formula; system; functional; remark; calculated Γ-point band gap of the cell before the molecule is introduced [eV]; calculated Eg(Γ) of the cell in the reactant complex [eV]; calculated Γ-point band gap of the cell at the transition state [eV]; calculated Γ-point electronic gap of the cell in the reaction's final state [eV]
low-k organosilicate glass (SiCOH) with a 1:3 CH3:Si ratio (Si30C10O55H30 supercell); reaction Si-O + HF → Si-F + H-O of one molecule with one Si-O bond, one bond selected for low ETS, r = 1.64 Å, θ(Si–O–Si) = 124°, nearest neighbors of attacked Si: 3 O and 1 C, of leaving O: 2 Si; PBE0-D3(BJ) on r2SCAN+rVV10 geometries; the glass is a bond-switching model; 8.00; 8.05; 7.99; 8.14